DFT results

| Compound | Space group | Method | Rigidity modulus [GPa] | Elastic modulus [GPa] |
|---|---|---|---|---|
| NaGaH$_4$ | P2$_1$/c | r²SCAN | 20 | 50 |